According to OFR2, tetragonal In₅Zr₄Zn (P4/mmm) has a DOS within ~0.2 eV of EF of 0.587 states/eV per atom.
According to rSCAN, tetragonal Pt₄W (I4/m) has a DOS within ~0.2 eV of EF of 0.801 states/eV per atom.
At the r2SCAN level, orthorhombic PtNi₅Fe₄ (Amm2) shows a DOS within ~0.2 eV of EF of 0.614 states/eV per atom, a DOS spin polarization near EF of -51.77 % and a maximum site-projected spin moment of 3.039 Bohr magnetons.
According to HSE06, orthorhombic Cu₃Pd₂Co₂ (Imm2) has a DOS within ~0.2 eV of EF of 0.284 states/eV per atom, a DOS spin polarization near EF of -29.47 % and a maximum site-projected spin moment of 2.413 Bohr magnetons.
At the MS-PBEl level, trigonal MnCo (P3m1) shows a DOS within ~0.2 eV of EF of 0.957 states/eV per atom, a Fermi velocity averaged over the Fermi surface of 2.916 10⁵ m/s, a DOS spin polarization near EF of -15.89 % and a maximum site-projected spin moment of 1.591 Bohr magnetons.
At the r2SCAN level, RuPt3 (P4/nmm) shows a DOS within ~0.2 eV of EF of 1.245 states/eV per atom.
According to r²SCAN+rVV10, monoclinic MoPtS₄ (C2/m) (same cell size and shape as PtMoSe₄) has a DOS within ~0.2 eV of EF of 0.536 states/eV per atom.
According to r²SCAN+rVV10, orthorhombic InV₅C₂ (Immm) (same cell size and shape as V₅AlC₂) has a DOS within ~0.2 eV of EF of 0.475 states/eV per atom.